{"compound": "monoclinic Br2H2IRb", "space_group": "Cm, No. 8", "method": "r²SCAN", "magnetic moment [μB per atom]": 0.00}
{"compound": "trigonal lithium silver palladium chloride LiAgPdCl6", "space_group": "P312, No. 149", "method": "r²SCAN", "magnetic moment [μB per atom]": 0.00}